DFT results

Task: estimate the hybrid DFT (HSE06) result for an isolated sheet of GeSSe (remark: doubtful: the step to a band edge, which was taken from another method's bands, may not hold here).
Answer: ionisation energy 6.3 eV

Task: estimate the PBE+D3(BJ) result for Ca6O4SeS (space group P-3m1).
Answer: cell volume per atom 17 Å³ per atom